First-principles data

Calculations on Ta8Cd2C4AsP (Imm2) with r2SCAN yield an average distance from P to its 6 nearest neighbors of 2.558 angstrom. Calculations on Hg2Ca3P4 (C2/m, #12) with r2SCAN yield an average distance from P to its 6 nearest neighbors of 2.822 angstrom. With PBEsol, we obtain for La8SbPTe6 (C2/m, #12) an average distance from P to its 6 nearest neighbors of 2.984 angstrom and an average distance from Sb to its 6 nearest neighbors of 3.154 angstrom. With r2SCAN, we obtain for Sc8AsPS4 (Amm2, #38) an average distance from P to its 6 nearest neighbors of 2.724 angstrom.